formula; space group; case; theory; remark; result
La2Mn2Ni15; R-3m; (10-11) surface; r²SCAN; -; surface formation energy 1.74 J m⁻²
Y2Mg10CuSi; P4/nmm; -; r²SCAN; -; formation enthalpy -0.14 eV per atom
ordered LiGa0.25Al0.75O2; No. 5; -; r²SCAN; -; "shear modulus G 51 GPa; elastic modulus 131 GPa"
Os2TiSn; Fm-3m; (100) surface; r2SCAN+rVV10; -; WF 4.82 eV
rubidium yttrium oxide (RbYO2); No. 166; -; r²SCAN; -; "shear modulus G 52 GPa; elastic modulus 130 GPa"
ordered Ba0.25Sr0.75Cu3O4; No. 71; -; HSE06; -; formation enthalpy -1.24 eV per atom
Ti2VP3O14; No. 148; -; r2SCAN+U; -; "shear modulus G 54 GPa; elastic modulus 135 GPa"
ZrSiO; No. 129; (101)-oriented surface, slab: large; r²SCAN; -; H adsorption energy (r2SCAN) -1.09 eV
lead holmium oxide (Pb2Ho2O7); No. 227; -; r²SCAN; -; formation enthalpy -2.32 eV per atom
Mg4Cd10SiTe16; No. 121; -; HSE06; -; calculated E_gap 1.54 eV
LiNi5O6; C2/m; -; r²SCAN; -; cell volume per atom 8.8 Å³ per atom
ytterbium niobium carbide (Yb6Nb34C39); No. 87; -; r²SCAN; -; "density 8.37 g/cm³; formation energy ΔE_cp relative to the most competing phases 18 meV atom⁻¹; cohesive energy of the solid 7.28 eV per atom; DOS(E_F) 0.37 per eV per atom"
PrPd3Be2; Pnma; -; r²SCAN; -; formation enthalpy -0.56 eV per atom
indium monotelluride (InTe); No. 160; (11-20)-oriented surface; r2SCAN+rVV10; -; surface formation energy 0.62 J m⁻²
BaPdPt2; R-3m; -; PBEsol; -; formation enthalpy -0.61 eV per atom
silver chromate (Ag2CrO4); No. 62; -; r²SCAN; -; magnetization M 0.00 Bohr magnetons per atom
CmN; No. 225; -; r²SCAN; -; min(E_non-FM) − E_FM 15 meV per magnetic atom
Gd3Sb5O12; No. 217; -; r²SCAN; -; "mean specific surface energy of the Wulff polyhedron 0.83 J m⁻²; equilibrium crystal shape (ECS) flatness 1; elongation of the Wulff shape 1; formation energy ΔE_f for a 5 nm crystallite -2.261 eV per atom"
Pr7O8Te2; No. 107; -; HSE06; 4f levels left out; calculated E_gap 0.00 eV
K2BiSbTe4; No. 166; -; r2SCAN+rVV10; -; magnetization M 0.00 Bohr magnetons per atom
scandium tungsten oxide (Sc6WO12); No. 148; ion: O, by: vacancy, directions: 1; r2SCAN (on a learned potential's structures, which DFT didn't relax again where its forces were small, with any size correction from that potential's own relaxations); here with no correction for the supercell's size; O vacancy migration barrier along the lowest-energy path 1.14 eV
LiCuTe; F-43m; Sb on Te's site; the study of a defect (r2SCAN+rVV10, against HSE06's band edges); -; defect formation energy (DFE) with E_F at the center of the band gap, under defect-favoring growth conditions 0.47 eV
Li2NbNi9Cu2Sb4; No. 139; -; r²SCAN; -; compression modulus 94 GPa
CdF2·H2O; P21; -; r2SCAN+rVV10; -; "shear modulus G 20 GPa; elastic modulus 55 GPa"